Calculated properties

r2SCAN meta-GGA run on tetragonal RaB2S4 [I422] finished: theoretical density = 3.92 g/cm3, energy above the convex hull of competing phases = 43 meV atom⁻¹, cohesive energy = 4.76 eV atom⁻¹
r2SCAN meta-GGA run on tetragonal Ti2Ni2InSb [P-4m2] finished: theoretical density = 7.25 g/cm3, energy above the convex hull of competing phases = -38 meV atom⁻¹, cohesive energy = 4.48 eV atom⁻¹